Calculated properties

Ba/W-codoped HfO2 in the antipolar Pbca phase, 6.25 cation% Ba and 6.25 cation% W, 0 GPa, Hf28Ba2W2O64 quasirandom supercell, single configuration by HSE06 on r²SCAN+rVV10 geometries (remark: not checked against measurements) => calculated Eg (counting any defect levels) 3.35 eV
HfO2 in the polar orthorhombic Pca2_1 structure with La replacing 3.12% and Y replacing 3.12% of the cations, charge-balanced by vacancies on 1.56% of the O sites, 0 GPa, Hf30LaYO63 quasirandom supercell, single configuration by HSE06 (remark: not checked against measurements) => calculated Eg (counting any defect levels) 5.06 eV
Ga/P-codoped HfO2 in the antipolar Pbca phase, 9.38 cation% Ga and 9.38 cation% P, 0 GPa, Hf26Ga3P3O64 quasirandom supercell, single configuration by r²SCAN (remark: not checked against measurements) => calculated Eg (counting any defect levels) 4.12 eV
(Mg, Sb) co-doped rutile TiO2 with 1 Mg and 2 Sb on Ti sites in 16 formula units, lowest-energy configuration found, relaxed to zero stress, space group Cm by DD-PBE0 on r²SCAN+rVV10 geometries (remark: not checked against measurements; the rutile cell can't hold a distortion that may lower it; its symmetry isn't settled) => calculated Eg 3.17 eV
monolayer TiOF2 (NbOI2 type), structure relaxed starting from a polar configuration by HSE06 on r²SCAN+rVV10 geometries (remark: not checked against measurements; the polar form is unstable; another form is lower than the polar one) => calculated Eg 4.71 eV
polar Pca2₁ HfO2 containing Sc on 12.5% of cation sites together with compensating O-site vacancies on 3.12% of O sites, polar-phase (001) in-plane lattice, ε∥ = +2%, this phase in its lowest-energy epitaxial orientation, single quasirandom Hf28Sc4O62 supercell by HSE06 on r²SCAN+rVV10 geometries (remark: not checked against measurements) => calculated Eg (counting any defect levels) 5.45 eV
Hf0.5Zr0.5O2 in the antipolar Pbca structure with a cation-site Sn doping level of 6.25%, polar-phase (001) in-plane lattice, ε∥ = +2%, this phase in its lowest-energy epitaxial orientation, single quasirandom Hf15Zr15Sn2O64 supercell by r²SCAN (remark: not checked against measurements) => calculated Eg (counting any defect levels) 4.21 eV
layered hexagonal phase of AlN containing calcium at 16.7% and hafnium at 16.7% of the cation sites, constrained to stay flat, epitaxially strained to the (0001) plane of the wurtzite phase at +3% biaxial strain, single Al32Ca8Hf8N48 SQS by LDA (remark: the same calculation in HSE06 missed its lab check) => calculated Eg (counting any defect levels) 0.74 eV
an antiparallel bilayer of MgI2 in AbC AcB stacking, sites lettered from the bottom, anions in capitals by optB86b-vdW (remark: not checked against measurements) => calculated Eg 3.55 eV
polar Pca2₁ HfO2 containing Y on 6.25% of cation sites together with compensating O-site vacancies on 1.56% of O sites, ε = -2% (biaxial), (001) film, Hf30Y2O63 SQS supercell, uniform P reversal along the tetragonal-mediated path by HSE06 on r²SCAN+rVV10 geometries => calculated Eg (at the transition state) 5.45 eV
perovskite BaTiO3 with 4 La for Ba and 4 Ga for Ti in 8 formula units, one quasi-random cell, stress-free, space group Cc by GGA-PBEsol (remark: not checked against measurements) => calculated Eg 2.49 eV
polar orthorhombic (Pca21) HfO2 with La on 6.25% of the cation sites and compensating vacancies on 1.56% of the O sites, (001) film at -1% biaxial strain, one quasi-random Hf30La2O63 cell, uniform polarization reversal with oxygen crossing the cation planes, through Pbcm by HSE06 on r²SCAN+rVV10 geometries => calculated Eg (at the transition state) 4.99 eV
ZrO2:(Ta,N) in the polar Pca2₁ phase, 6.25% cation-site Ta and 3.12% anion-site N, zero stress, one Zr30Ta2O62N2 SQS supercell, coherent switching, oxygen moving across the cation planes, Pbcm pathway by HSE06 on r²SCAN+rVV10 geometries => calculated Eg (at the transition state) 4.83 eV
polar orthorhombic (Pca21) Hf0.5Zr0.5O2 with Sc on 6.25% of the cation sites and W on 3.12% of the cation sites, stress-free, one quasi-random Zr15Hf14Sc2WO64 cell by HSE06 on r²SCAN+rVV10 geometries (remark: not checked against measurements) => calculated Eg (counting any defect levels) 3.99 eV
antipolar orthorhombic (Pbca) Hf0.5Zr0.5O2 with Sc on 12.5% of the cation sites and compensating vacancies on 3.12% of the O sites, clamped to the polar phase's (111) plane at +2% biaxial strain, in its own lowest orientation, one quasi-random Hf14Zr14Sc4O62 cell by HSE06 on r²SCAN+rVV10 geometries (remark: not checked against measurements) => calculated Eg (counting any defect levels) 5.27 eV
perovskite CaTiO3 with 1 Sc substituting for Ti and 1 H interstitial per 8 formula units, relaxed to zero stress, lowest-energy configuration sampled, SG P1 by r²SCAN+rVV10 (remark: not checked against measurements) => calculated Eg 2.78 eV